monoclinic ordered Ba0.5Ca0.5C2N2S2 (No. 5) by r2SCAN => computed band gap 3.9 eV
tetragonal Cs3TaO8 (No. 121) by PBE0@PBE => computed band gap 6.4 eV